Computed values

At the GGA-PBEsol level, Hf₄Zr₆AlVN₁₂ (No. 5) shows a ΔHf of -1.74 eV/atom.
According to GGA-PBE, an Al(Sb)⁰ center in ordered AlP₀.₅Sb₀.₅ (No. 115) (simulation box of 32 atoms) has an average outward displacement of the defect's nearest neighbors of -0.060 angstrom and a largest displacement of a host atom of 0.182 angstrom.
At the r²SCAN level, a sheet of GaSe shows a cell parameter a of 3.767 angstrom and a distance between the outermost atomic planes of 4.754 angstrom.
According to r²SCAN, a neutral Se-on-Pd antisite in PdSe2 (Pbca) (24-atom cell, Se-rich) (remark: doubtful: it includes the strain energy of another functional's geometry) has a defect formation energy of 1.68 eV.